| crystal | space group | system | theory | remark | result | experiment |
|---|---|---|---|---|---|---|
| MgZnO2 | P3m1 | +3% biaxial strain in the (0001) plane | DFT (LDA) | - | min. optical phonon freq. at Γ (imag. as negative) 150.2 cm⁻¹; average electronic part of the relative permittivity 3.844; n_avg (long-wavelength limit, mean over directions) 1.960 | - |
| cubic tripotassium antimonide | - | at 0.5 GPa | DFT-PBEsol | - | min. optical phonon freq. at Γ (imag. as negative) 67.12 cm⁻¹ | - |
| Cu2Al3 | P-3m1 | +0.8% (0001) biaxial strain | PET-OMat-S (machine-learned potential) | - | min. optical phonon freq. at Γ (imag. as negative) 110.8 cm⁻¹ | - |
| In6P4SbAs | Cm | - | GFN1-xTB (tight binding) | - | min. optical phonon freq. at Γ (imag. as negative) 24.37 cm⁻¹ | - |
| BaPI | Cc | +1.6% biaxial strain in the (010) plane | DFT-PBE | - | min. optical phonon freq. at Γ (imag. as negative) 26.67 cm⁻¹ | - |
| dicalcium germanate | P63mc | - | MACE-MPA-0 (machine-learned potential) | - | min. optical phonon freq. at Γ (imag. as negative) -171.1 cm⁻¹ | - |
| Al2PSb | R3m | at 8 GPa | PBE+D3(BJ) | - | min. optical phonon freq. at Γ (imag. as negative) 47.76 cm⁻¹ | - |
| GeSi7 | Pmm2 | [100], [010] shear strain component = +1.5% | Tersoff (force field) | - | min. optical phonon freq. at Γ (imag. as negative) 136.8 cm⁻¹ | - |
| VPt2Si3 | Pmc21 | - | PET-OMAD-S (machine-learned potential) | - | min. optical phonon freq. at Γ (imag. as negative) 59.91 cm⁻¹ | - |
| Ta2In3 | P4/m | - | DFT-PBEsol | - | min. optical phonon freq. at Γ (imag. as negative) 76.63 cm⁻¹ | - |
| KNbO3 | P4mm | - | DFT (r2SCAN) | - | min. optical phonon freq. at Γ (imag. as negative) -121.9 cm⁻¹; average electronic part of the relative permittivity 5.079; n_avg (long-wavelength limit, mean over directions) 2.254; Δn (ne − no) -0.219 | KNbO3 (Amm2): electronic permittivity 4.5 (single crystal, at 1060 nm, square of refractive index at 1.06 um), refractive index 2.2 (single crystal, at 633 nm), size of the birefringence 0.1478 (single crystal) |
| In5As2Sb3 | R3m | - | PET-OMat-S (machine-learned potential) | - | min. optical phonon freq. at Γ (imag. as negative) 21.18 cm⁻¹ | - |
| HfSiO4 | F-43m | - | PBE+D3(BJ) | - | min. optical phonon freq. at Γ (imag. as negative) 18.60 cm⁻¹; average electronic part of the relative permittivity 2.245 | HfSiO4 (phase not stated): electronic permittivity 3.8 |
| 2H-LiNbS2 | - | at 4 GPa | DFT-PBE | - | min. optical phonon freq. at Γ (imag. as negative) 66.08 cm⁻¹; average electronic part of the relative permittivity 12.15; n_avg (long-wavelength limit, mean over directions) 3.485 | - |
| LiBaLuTeO6 | F-43m | - | SevenNet-l3i5 (machine-learned potential) | - | min. optical phonon freq. at Γ (imag. as negative) -291.9 cm⁻¹ | - |
| WMoN2 | P63/mmc | +1.5% (0001) biaxial strain | DFT-PBE | - | min. optical phonon freq. at Γ (imag. as negative) 72.78 cm⁻¹ | - |
| Cd2SSe | P3m1 | +2.25% biaxial (0001) strain at constant perpendicular cell length | Stillinger-Weber (force field) | - | min. optical phonon freq. at Γ (imag. as negative) 83.19 cm⁻¹ | - |
| CaZrPt4 | F-43m | - | PET-OMat-S (machine-learned potential) | - | min. optical phonon freq. at Γ (imag. as negative) 13.29 cm⁻¹ | - |
| YIr2Si2 | I4/mmm | at 3 GPa | DFT (LDA) | - | min. optical phonon freq. at Γ (imag. as negative) 114.5 cm⁻¹ | - |
| FePtPd2 | Fm-3m | - | EAM (force field) | - | min. optical phonon freq. at Γ (imag. as negative) 150.2 cm⁻¹ | - |
| Ba2ZrTiO6 | P4mm | +2% uniaxial strain along [100] | rigid-ion Morse (force field) | doubtful | min. optical phonon freq. at Γ (imag. as negative) 103.7 cm⁻¹ | - |
| Zn2SeTe | R3m | - | DFT-PBEsol | - | min. optical phonon freq. at Γ (imag. as negative) 45.28 cm⁻¹ | - |
| WMoO6 | P4/mmm | - | PET-OMAD-S (machine-learned potential) | - | min. optical phonon freq. at Γ (imag. as negative) -298.5 cm⁻¹ | - |
| PbCdTe2 | I4/mcm | - | DFT-PBE | - | min. optical phonon freq. at Γ (imag. as negative) -39.07 cm⁻¹ | - |
| rutile stannic oxide | - | +3.6% (001) biaxial strain | DFT-PBEsol | - | min. optical phonon freq. at Γ (imag. as negative) 130.8 cm⁻¹ | - |
| InBP2 | P-4m2 | - | DFT-PBEsol | - | min. optical phonon freq. at Γ (imag. as negative) 113.3 cm⁻¹ | - |
| Ir4SiGe3 | Cm | - | MACE-MPA-0 (machine-learned potential) | - | min. optical phonon freq. at Γ (imag. as negative) 45.49 cm⁻¹ | - |
| Au2ClI | P4mm | - | rev-vdW-DF2 | - | min. optical phonon freq. at Γ (imag. as negative) -93.98 cm⁻¹ | - |
| zinc orthosilicate | I-42d | - | DFT-PBEsol | - | min. optical phonon freq. at Γ (imag. as negative) 101.9 cm⁻¹; average electronic part of the relative permittivity 3.471; n_avg (long-wavelength limit, mean over directions) 1.863; Δn (ne − no) -0.023 | Zn2SiO4 (willemite): refractive index 1.691 (natural mineral); Zn2SiO4 (β): size of the birefringence 0.009 (at 589 nm) |
| Sc2Ge2Se5 | P-3m1 | - | r2SCAN+rVV10 | - | min. optical phonon freq. at Γ (imag. as negative) -39.09 cm⁻¹ | - |
| GST-124 | - | free-standing 2D crystal | DFT-PBEsol | - | min. optical phonon freq. at Γ (imag. as negative) 35.29 cm⁻¹ | - |
| HfAgSn | P-62m | - | PET-OMAD-S (machine-learned potential) | - | min. optical phonon freq. at Γ (imag. as negative) 45.32 cm⁻¹ | - |